Simulation summary

- CH$_{3}$C(C)(CH$_{3}$)NH$_{2}$ adsorbed on the Rh (111) facet: rev-vdW-DF2 closest C(ads)–Rh(surf) contact 1.95 Å, closest N(ads)–Rh(surf) contact 2.16 Å, adsorbate C–C bond length 1.52 Å, C-N bond length of the adsorbed species 1.51 Å
- CH3CH2CH2 adsorbed on Al/Rh-terminated RhAl(110): rev-vdW-DF2 closest C(ads)–Rh(surf) contact 2.21 Å, adsorbate C–C bond length 1.52 Å